{"formula": "K2AuTlI6", "sg": "P4/mmm", "xc": "WC", "remark": "doubtful: it includes the strain energy of another functional's geometry", "formation energy from the elements [eV atom⁻¹]": -0.83}
{"formula": "PtOS", "sg": "P3m1", "xc": "PBEsol", "remark": "doubtful: it includes the strain energy of another functional's geometry", "formation energy from the elements [eV atom⁻¹]": -0.44}
{"formula": "BiSb (bismuth antimonide)", "sg": "P6_3/mmc", "xc": "PET-OMat-S (machine-learned potential)", "formation energy from the elements [eV atom⁻¹]": 0.11}
{"formula": "H2HfWO6", "sg": "R-3", "xc": "PBEsol", "formation energy from the elements [eV atom⁻¹]": -2.05}
{"formula": "LaNaTi2O6", "sg": "P4/mmm", "xc": "MACE-MPA-0 (machine-learned potential)", "formation energy from the elements [eV atom⁻¹]": -3.19}
{"formula": "Al5InGa2P2As6", "sg": "Pm", "xc": "PET-MAD-S 1.6 (machine-learned potential)", "formation energy from the elements [eV atom⁻¹]": -0.56}
{"formula": "NbSiCSn", "sg": "P3m1", "xc": "AM05", "remark": "doubtful: it includes the strain energy of another functional's geometry", "formation energy from the elements [eV atom⁻¹]": 0.68}
{"formula": "GeSb2Se2Te2", "sg": "Imm2", "xc": "PBEsol", "formation energy from the elements [eV atom⁻¹]": -0.10}
{"formula": "LiSbTe2", "sg": "R-3m", "xc": "PET-OMat-S (machine-learned potential)", "formation energy from the elements [eV atom⁻¹]": -0.45}
{"formula": "YCu2Ge2", "sg": "I4/mmm", "xc": "SCAN", "remark": "doubtful: it includes the strain energy of another functional's geometry", "formation energy from the elements [eV atom⁻¹]": -0.61}
{"formula": "Li2GaAlO4", "sg": "C2/m", "xc": "rSCAN", "formation energy from the elements [eV atom⁻¹]": -2.62}
{"formula": "TaWRu3Co3", "sg": "P4mm", "xc": "LDA", "remark": "doubtful: it includes the strain energy of another functional's geometry", "formation energy from the elements [eV atom⁻¹]": -0.13}
{"formula": "Ti2PdCu", "sg": "Pmm2", "xc": "MACE-MPA-0 (machine-learned potential)", "formation energy from the elements [eV atom⁻¹]": -0.30}
{"formula": "MgO", "sg": "Fm-3m", "xc": "SevenNet-0 (machine-learned potential)", "formation energy from the elements [eV atom⁻¹]": -2.73, "experiment": "formation enthalpy = -603 kJ/mol, or -3.12 eV/atom (from combustion enthalpy of the element)"}
{"formula": "TiWAl4", "sg": "Amm2", "xc": "PET-OMAD-S (machine-learned potential)", "formation energy from the elements [eV atom⁻¹]": -0.23}
{"formula": "γ-silver sulfide iodide", "xc": "PBEsol", "formation energy from the elements [eV atom⁻¹]": -0.14}